Computed values

LAK on r2SCAN geometries predicts that a Zn atom (bonded to 4 O; to 5 O without the defect; 2.87 Å from the defect) at interstitial H (charge -1; as H on metal; nearest metals In at 1.8 Å, In at 2.0 Å, Zn at 2.9 Å, Zn at 3.1 Å and In at 3.4 Å) in amorphous oxide of In and Zn in the atomic ratio 2:1 (remark: such values missed their lab check; a learned potential made the glass; usually not the lowest form at this charge; the sign means little, as η is near 1) has a zinc-67 quadrupolar coupling C_Q of -23.5 MHz.
HSE06 gives an indium–nitrogen defect pair (In_Sn–N_O) in tetragonal rutile SnO2 (charge +3, spin 1/2, about C1 symmetry, nucleus: Sn with 6 O at 2.02 to 2.24 Å, 3.1 Å from the atom with the most spin) (remark: the isotropic part lacks core polarization) a smallest-magnitude principal value of the ¹¹⁹Sn hyperfine tensor of -178 MHz, a ¹¹⁹Sn HFC tensor principal value (second largest in magnitude) of -179 MHz and a tin-119 hyperfine tensor eigenvalue with the largest absolute value of -215 MHz.
HSE06 (partly with r2SCAN force constants) + T-matrix and Boltzmann transport predicts that tantalum at the indium position in ZnInGaO4 in R3m (ordered model, charge +2, no free-carrier scattering, 1e20 defects/cm³, 300 K, relaxation-time approximation) (remark: the same calculation in r2SCAN missed its lab check on dopants that give free carriers; the defect's scattering is probably a little low; the real, disordered material conducts heat much less well) has a MFP below which phonons contribute 50% of the lattice thermal conductivity of 200 nm.
r2SCAN predicts that the recoil ejection of Zn from the surface of adsorbate-free ZnO(10-10) (wurtzite) (kick along the outward normal to the Zn atom, which has 4 Zn-O bonds to the surface and lies 0.84 Å below the highest atom, 1.34 nm² cell at 0 K) (remark: not checked against measurements) has an energy required to fully detach neutral Zn without re-optimisation of any atomic positions of 7.75 eV.